Simulation summary

formula	symmetry	functional	ħω_p [eV]	root mean square (RMS) electron velocity on the Fermi surface [×10⁵ m/s]	ρ0λ product [×10⁻¹⁶ Ω m²]	minimum plasma energy ħω_p [eV]	plasma frequency along the direction where it is highest [eV]	ρλ product along the best axis [×10⁻¹⁶ Ω m²]
ScMnAu4	P4/mmm	DFT (r2SCAN)	4.65	6.44	15.7	3.45	5.14	13.9
La8PtGa2	C2/m	DFT (r2SCAN)	2.12	2.63	30.7	1.74	2.31	26.2